Simulation summary

ZnCoY2C (P4/mmm, tetragonal)
functional: PET-OMat-S (machine-learned potential)
modulus of rigidity (Hill average): 55.29 GPa
modulus of elasticity (Hill average): 140.4 GPa
elastic constant C11: 201.7 GPa
elastic constant C12: 25.58 GPa
elastic constant C13: 42.89 GPa
elastic constant C33: 311.1 GPa

Cu4MnMgSi2S8 (Pm, monoclinic)
functional: PBEsol
modulus of rigidity (Hill average): 29.04 GPa
modulus of elasticity (Hill average): 78.17 GPa
max. Γ phonon freq. (computed cell): 509.3 cm-1
maximum site-projected spin moment: 4.056 Bohr magnetons
energy relative to the composition-weighted average of MgCu2SiS4 and MnCu2SiS4 in their Pmn21 forms: 0.420 meV per atom
polycrystalline Poisson's ratio ν (Hill average): 0.346

AgCoSeS (Cm)
functional: MACE-MPA-0+D3(BJ) (machine-learned potential)
modulus of rigidity (Hill average): 16.30 GPa
modulus of elasticity (Hill average): 45.27 GPa
max. Γ phonon freq. (computed cell): 309.9 cm-1
polycrystalline Poisson's ratio ν (Hill average): 0.389
polycrystalline P-wave velocity: 3.708 km s⁻¹
polycrystalline transverse sound velocity: 1.581 km s⁻¹

Na2MgSiTe4 (I-4)
functional: r2SCAN
remark: doubtful: it relaxed to a cell whose proportions differ from the given one's by over 8%
modulus of rigidity (Hill average): 5.10 GPa
modulus of elasticity (Hill average): 14.11 GPa
elastic constant C11: 42.49 GPa
elastic constant C12: 18.55 GPa
elastic constant C13: 20.42 GPa

HfNiN2 (I41/amd, tetragonal)
functional: PET-OMat-S (machine-learned potential)
remark: not the ground state
modulus of rigidity (Hill average): 64.12 GPa
modulus of elasticity (Hill average): 169.9 GPa
elastic constant C11: 394.8 GPa
elastic constant C12: 99.93 GPa
elastic constant C13: 125.2 GPa
elastic constant C33: 145.1 GPa

SrCa3Cu (Pm-3m)
functional: PET-OMAD-S (machine-learned potential)
modulus of rigidity (Hill average): 11.99 GPa
modulus of elasticity (Hill average): 30.53 GPa
elastic constant C11: 45.27 GPa
elastic constant C12: 11.04 GPa
elastic constant C44: 9.42 GPa
polycrystalline Poisson's ratio ν (Hill average): 0.273

Zn2Cd2SeTe3 (R3m, rhombohedral)
functional: Stillinger-Weber (force field)
modulus of rigidity (Hill average): 21.79 GPa
modulus of elasticity (Hill average): 57.14 GPa
elastic constant C11: 80.51 GPa
elastic constant C12: 36.33 GPa
elastic constant C13: 33.42 GPa
elastic constant C33: 86.37 GPa

CaCu2SiS2Se2 (Fmm2)
functional: PET-OMAD-S (machine-learned potential)
modulus of rigidity (Hill average): 19.74 GPa
modulus of elasticity (Hill average): 53.54 GPa
polycrystalline Poisson's ratio ν (Hill average): 0.356
polycrystalline P-wave velocity: 4.572 km s⁻¹
polycrystalline transverse sound velocity: 2.161 km s⁻¹
ΘD (elastic): 264.6 K

AuLiZn6Pt4 (I4/mmm, tetragonal)
functional: MACE-MPA-0 (machine-learned potential)
modulus of rigidity (Hill average): 48.44 GPa
modulus of elasticity (Hill average): 128.1 GPa
elastic constant C11: 183.0 GPa
elastic constant C12: 87.10 GPa
elastic constant C13: 101.0 GPa
elastic constant C33: 141.2 GPa

AgInSTe (Cc)
functional: MACE-MPA-0 (machine-learned potential)
modulus of rigidity (Hill average): 12.86 GPa
modulus of elasticity (Hill average): 34.87 GPa
polycrystalline Poisson's ratio ν (Hill average): 0.355
polycrystalline P-wave velocity: 3.287 km s⁻¹
polycrystalline transverse sound velocity: 1.557 km s⁻¹
ΘD (elastic): 168.0 K

Ag2AuTi (I4/mmm, tetragonal)
functional: PET-OMat-S (machine-learned potential)
modulus of rigidity (Hill average): 38.49 GPa
modulus of elasticity (Hill average): 104.3 GPa
elastic constant C11: 151.7 GPa
elastic constant C12: 115.7 GPa
elastic constant C13: 100.9 GPa
elastic constant C33: 143.8 GPa

TaYN2O (Ima2, orthorhombic)
functional: SevenNet-0 (machine-learned potential)
modulus of rigidity (Hill average): 80.29 GPa
modulus of elasticity (Hill average): 212.3 GPa
polycrystalline Poisson's ratio ν (Hill average): 0.322
polycrystalline P-wave velocity: 6.088 km s⁻¹
polycrystalline transverse sound velocity: 3.119 km s⁻¹
ΘD (elastic): 446.6 K